compound & symmetry & system & method & remark & specific surface energy [J/m^2] \\
\hline
YVSi$_2$(010) & Pmc2$_1$ & 10.8-Å-thick slab & GGA-PBEsol & doubtful: it includes the strain energy of another functional's geometry & 1.61 \\